BLYP+D3 gives orthorhombic ZnCdSeTe [Pmm2] (-2.4% biaxial strain in the (100) plane) a lowest optical phonon at the zone centre (negative if imaginary) of 22.66 cm⁻¹.